harmonic transition-state theory on r2SCAN+rVV10//rev-vdW-DF2 predicts that the reaction CH3CNCH3* → CH3N* + CH3C* on Al-terminated NiAl(100) (remark: the same calculation in rev-vdW-DF2 missed its lab check on barriers) has a log10(k1/s⁻¹), forward step, T = 200 °C of 4.2, a log10(k1/s⁻¹), forward step, T = 300 °C of 5.9, a log10(k1/s⁻¹), forward step, T = 400 °C of 7.2 and a log10 of the reverse rate constant in s⁻¹ at 300 °C, per site at unit coverages of 5.0.

harmonic transition-state theory on rev-vdW-DF2 gives the SiHCl2–H bond-breaking step SiH2Cl2* → SiHCl2* + H* on Ni-terminated δ-Ni2Si(100) (b < a < c) with 5.7 Cl nm⁻² preadsorbed (in-plane cell area 1.05 nm²) (remark: this method missed its lab check on clean surfaces' barriers; the layer rearranges into a higher form than its reference, and a lower one may exist) a log10(k1/s⁻¹), forward step, T = 200 °C of 9.9, a log10(k1/s⁻¹), forward step, T = 300 °C of 10.5, a log10(k1/s⁻¹), forward step, T = 400 °C of 10.9 and a log10 of the reverse rate constant in s⁻¹ at 300 °C, per site at unit coverages of 8.4.

harmonic transition-state theory on r2SCAN+rVV10//rev-vdW-DF2 gives the reaction Ir(chd)* → Ir(cyclo[CH2CHCHCHCHCH])* + H* on Ir(211) (chd: 1,3-cyclohexadiene) (remark: the same calculation in rev-vdW-DF2 missed its lab check on barriers; the barrier may be far too high, as the path may not begin at the reactant's lowest pose) a log10(k1/s⁻¹), forward step, T = 200 °C of 10.6, a log10(k1/s⁻¹), forward step, T = 300 °C of 11.0, a log10(k1/s⁻¹), forward step, T = 400 °C of 11.3 and a log10 of the reverse rate constant in s⁻¹ at 300 °C, per site at unit coverages of 4.0.

harmonic transition-state theory on rev-vdW-DF2 gives the reaction Rh(acac)(cod)* → Rh(cyclo[CH2CH2CHCHCH2CHCHCH])(acac)* + H* on Rh(111) precovered with 5.1 O per nm² (1.57 nm² cell, acac: acetylacetonate, cod: 1,5-cyclooctadiene) (remark: this method missed its lab check on clean surfaces' barriers; may be too fast, as any rise to the separated fragments isn't counted) a log10(k1/s⁻¹), forward step, T = 200 °C of 4.3, a log10(k1/s⁻¹), forward step, T = 300 °C of 5.7 and a log10(k1/s⁻¹), forward step, T = 400 °C of 6.7.